1. slab model of the monoclinic ZrO₂ (-111) surface (P21/c, free-standing, 6 cation layers), bare film, 1 Zr replaced by Hf per 44 Å², dopants in the central layers: r2SCAN+rVV10 (remark: not checked against measurements) solution energy (taking up monoclinic HfO2 and giving off monoclinic ZrO2) 0.009 eV per Hf, vacuum-level step change abs(ΔE_vac(doped) − ΔE_vac(undoped)) 0.03 eV